Simulation summary

Compound	Space group	System	Functional	Remark	Result
SiGe	F-43m	Si recoil, single 15.7 eV recoil event, 4 Ge nearest neighbours, 144-atom supercell at 0 K, initial velocity ~3° from [111] and 3° from the vector to one of those neighbours, aimed to miss the Ge atom 2.4 Å ahead by 0.1 Å	HSE06 on r2SCAN geometries	not checked against measurements	excess energy of the relaxed damaged cell over the undamaged cell 7.13 eV
amorphous Si2N2O surface model with NH2, OH and NH groups at respective areal densities of 1.7, 3.4 and 3.4 nm⁻²	-	reaction N-H* + Hf(NEtMe)4 → N-Hf(NEtMe)3* + HNEtMe (Hf(NEtMe)4 = tetrakis(ethylmethylamido)hafnium), cell footprint 1.18 nm²	HSE06-D3(BJ)//r2SCAN+rVV10	not checked against measurements; its edge-sharing tetrahedra may be unusually reactive; one patch of a glass that a learned potential made; the gaseous product is hardly bound there; the slab has a lower form	energy change of reaction from isolated reactants to adsorbed products -1.11 eV
the gas-phase ion-pair formation e⁻ + Ge(NMe2)4 → Ge(NMe2)3⁺ + NMe2⁻ + e⁻	-	-	ωB97M-V//ωB97X-D3(BJ)	not checked against measurements	thermochemical threshold Eth(0 K) 8.27 eV
Si3N4	-	N recoil, β-Si3N4 type, primary knock-on atom on a 3-fold axis with 3 bonds to Si, simulation cell of 182 atoms at 0 K, initial velocity along [-0.01 0.26 -0.26 -1], at 64° to the vector to a bonded neighbour, aimed 1.5 Å off the N atom 2.4 Å ahead	r2SCAN molecular dynamics	-	largest single-atom E_kin excluding the struck atom, following a recoil of 11.9 eV 1.3 eV; largest single-atom E_kin excluding the struck atom, following a recoil of 14.3 eV 1.6 eV; largest single-atom E_kin excluding the struck atom, following a recoil of 15.7 eV 1.9 eV; largest single-atom E_kin excluding the struck atom, following a recoil of 17.2 eV 1.4 eV
F-covered Si(100)-p(2×1) with all dimers doubly occupied (one F per dimer Si)	-	B atom (in BCl2; bonded to 2 Cl, and to F of the surface) of reacted BCl3 (split into BCl2F (with F from the slab, with no bond to the surface) and Cl (on Si)), 0.85 nm⁻² coverage	HSE06 ΔSCF on r2SCAN+rVV10 geometries	its lab check passed, but had no case like this; other products may be lower; less sure, as electrons probably drifted into a level that the hole pulls down	B 1s core-level binding energy (CLBE, from the surface's pre-adsorption vacuum level, aligned to one measured peak) 199.93 eV
MoO2(acac)2 adsorbed on Mo(321)	-	acac: acetylacetonate	RPBE//rev-vdW-DF2	the same calculation in rev-vdW-DF2 missed its lab check on binding energies; some starts fell apart, so it may be short-lived	harmonic Gibbs free energy of adsorption at 10 Pa and 200 °C -1.67 eV; harmonic Gibbs free energy of adsorption at 10 Pa and 300 °C -1.31 eV; harmonic Gibbs free energy of adsorption at 10 Pa and 400 °C -0.96 eV
Al0.25Ga0.75N with Si3N4 films on its polar faces	-	N atom (bonded to 3 Si at 1.71 to 1.84 Å; 5.7 Å into the amorphous Si3N4 from the interface at the metal face (0001) of Al0.25Ga0.75N) in a stack	HSE06 hybrid DFT	one small model of the interface	IAO partial charge on N in the ground state -1.08 e
adsorbate-free Rh(111)	-	C atom (bonded to 3 H and C; 6.5 Å above the adsorbate-free surface's top heavy atom) of intact adsorbed Si(OEt)4, 1.01 nm⁻² coverage	RPBE ΔSCF on r2SCAN+rVV10 geometries	not checked against measurements; the hole is probably overscreened in this small cell; a charge-transfer final state, so the main line may lie higher	core-level C 1s binding-energy shift (relative to C bonded to 3 H and C in gaseous Si(OEt)4, after adding the adsorbate-free surface's work function) 1.05 eV